Computed values

a 5-atom Ni cluster on W(110), with half a layer of O in threefold hollows (2×1), lowest flat-lying form by r2SCAN+rVV10 (remark: the flat form isn't level) → d_min(Ni-Ni) in the cluster 2.32 Å, d_min(O_surf) 1.91 Å, net Bader charge of the cluster 0.03 e, net Hirshfeld spin moment of the cluster 2.7 μB, cluster–support adhesion energy, E_adh (gas-phase cluster fixed in the adsorbed geometry as reference, positive for binding) 10.52 eV